DFT-r2SCAN run on Fe2Co3 (I4/mmm), (105) surface finished: vacuum work function = 4.88 eV
DFT-r2SCAN run on Ga3FeMn4 (P-31m), (10-11)-oriented surface finished: vacuum work function = 4.33 eV
DFT-r2SCAN run on AuCu5 (Cmmm), (151)-oriented surface finished: vacuum work function = 4.71 eV
DFT-r2SCAN run on L10 AuAg, (101)-oriented surface finished: vacuum work function = 4.75 eV
r²SCAN+rVV10 run on Bi5MgLa3 (P6_3/mcm), (30-34)-oriented surface finished: vacuum work function = 3.96 eV
DFT-r2SCAN run on GaFeMn (Pnma), (100)-oriented surface finished: vacuum work function = 4.10 eV
DFT-r2SCAN run on β-NiMn, (110)-oriented surface finished: vacuum work function = 4.59 eV
DFT-r2SCAN run on Fe4PrB4 (P4_2/n), (110)-oriented surface finished: vacuum work function = 2.47 eV
r²SCAN+rVV10 run on Bi2Ca (Cmcm), (101)-oriented surface finished: vacuum work function = 3.71 eV
DFT-r2SCAN run on CuHfSi2 (P4/nmm), (112)-oriented surface finished: vacuum work function = 4.47 eV
DFT-r2SCAN run on D03 triiron aluminide, (331)-oriented surface finished: vacuum work function = 4.33 eV
DFT-r2SCAN run on CaZn2 (Imma), (121) surface finished: vacuum work function = 3.34 eV
DFT-r2SCAN run on Mn5Ge3 (P63/mcm), (0001) surface finished: vacuum work function = 3.99 eV
DFT-r2SCAN run on FeSbTe (P2_1/c), (11-1)-oriented surface finished: vacuum work function = 4.75 eV
DFT-r2SCAN run on ZrCuGe2 (P4/nmm), (102) surface finished: vacuum work function = 4.40 eV
DFT-r2SCAN run on Ti3GaN2 (P6_3/mmc), (10-10)-oriented surface finished: vacuum work function = 3.56 eV